When the Na-Ca-Tl-Sn compound NaCaTlSn [F-43m, No. 216] is calculated with DFT-r2SCAN, the ΔHf is -0.43 eV/atom. We ran DFT-r2SCAN on Pa2O4S [R-3m, No. 166] and found that its ΔHf is -3.44 eV/atom.